Simulation summary

Task: estimate the RPBE result for a Si dangling bond (backed by three Si, a centre of the Pb family) near the interface of SiO<sub>2</sub>/Si<sub>0.75</sub>Ge<sub>0.25</sub>(110) strained to Si (0.7 Å into the Si0.75Ge0.25 from interface 2, total charge 0, reaction: Si-H + H′2 → Si-H′ + HH′) (remark: one path at one site in one model; the same calculation in HSE06 missed its lab check).
Answer: forward barrier 2.22 eV, reverse barrier 2.22 eV and reaction energy (final less initial state) 0.00 eV